DFT results

With r²SCAN on HSE06 geometries, we obtain for the Sn_{Hf}–Ta_{Hf} center in monoclinic HfO₂ (charge 0, spin 1/2, about C1 symmetry, nucleus: O with 3 Hf at 2.14 to 2.21 Å and 1 Sn at 2.21 Å, 2.21 Å from the atom with the most spin) (remark: this charge is never the stable one) a C_Q(¹⁷O) of -1.49 MHz and a ∫(ρ↑ − ρ↓) dV over the atom's Voronoi cell of 0.073 electrons.
With r²SCAN on HSE06 geometries, we obtain for Cr_{Zr} in monoclinic ZrO₂ (charge -1, spin 3/2, about C1 symmetry, nucleus: O with 1 Cr at 2.09 Å and 3 Zr at 2.15 to 2.26 Å, 2.09 Å from the atom with the most spin) a C_Q(¹⁷O) of -1.91 MHz and a ∫(ρ↑ − ρ↓) dV over the atom's Voronoi cell of 0.010 electrons.
With r²SCAN on HSE06 geometries, we obtain for the La_{Al}–Si_{Al} center in alpha-Al₂O₃ (charge 0, spin 1/2, about C1 symmetry, nucleus: O with 1 Si at 1.72 Å and 3 Al at 1.92 to 2.09 Å, 1.72 Å from the atom with the most spin) (remark: this charge is never the stable one; the sign means little, as η is near 1) a C_Q(¹⁷O) of 2.99 MHz.
With r²SCAN on HSE06 geometries, we obtain for the La_{Hf}–Y_{Zr} center in ZrHfO₄ [Pc, no. 7] (polar orthorhombic phase, Hf and Zr in alternate (001) planes, charge -1, spin 1/2, about C1 symmetry, nucleus: O with 2 Hf at 2.05 to 2.12 Å and 1 Zr at 2.17 Å, 2.71 Å from the atom with the most spin) (remark: this charge is never the stable one; the defect's images may have set the spin's place) a C_Q(¹⁷O) of 0.82 MHz and a ∫(ρ↑ − ρ↓) dV over the atom's Voronoi cell of 0.047 electrons.
With HSE06, we obtain for S_{O} in MgO [Fm3̄m, no. 225] (charge +3, spin 1/2, about C1 symmetry, nucleus: O with 6 Mg at 2.08 to 2.17 Å, 3.35 Å from the atom with the most spin) (remark: this charge is never the stable one; the sign means little, as η is near 1) a C_Q(¹⁷O) of 0.85 MHz and an electric field gradient asymmetry parameter of 0.91.
Calculations on the Ga_{Si}–Cuᵢ center in alpha-quartz SiO₂ [P3₂21, no. 154] (charge +1, spin 1/2, about C1 symmetry, nucleus: O with 2 Si at 1.63 to 1.66 Å and 1 Cu at 2.37 Å, 2.37 Å from the atom with the most spin) with r²SCAN on HSE06 geometries yield a C_Q(¹⁷O) of -4.63 MHz and a ∫(ρ↑ − ρ↓) dV over the atom's Voronoi cell of 0.024 electrons.